Simulation summary

| crystal | space group | method | formation energy [eV per atom] |
|---|---|---|---|
| Ba3Pt4Bi4 | Immm | r²SCAN+rVV10 | -0.75 |
| CsTaSiS5 | P-1 | r²SCAN+rVV10 | -1.17 |
| La2YHfN4 | P2/m | r²SCAN | -1.73 |
| ScMg2Pd2Zn | Pmc2_1 | r²SCAN | -0.59 |
| La2Pt4GaGe3 | P-4m2 | r²SCAN | -1.06 |
| V3Mo3Si2 | Pmm2 | r²SCAN | -0.48 |
| NaSi2O4(OH)·H2O | Fdd2 | r²SCAN | -2.18 |
| VIrPt2 | P4/mmm | r²SCAN | -0.47 |
| Li5YS4 | Immm | r²SCAN | -1.71 |
| Ba6As3Se | P2_1/c | r²SCAN+rVV10 | -1.40 |
| In(SeO4)F | C2/m | r²SCAN | -1.33 |
| Ta3Mo3B4 | Amm2 | r²SCAN | -0.67 |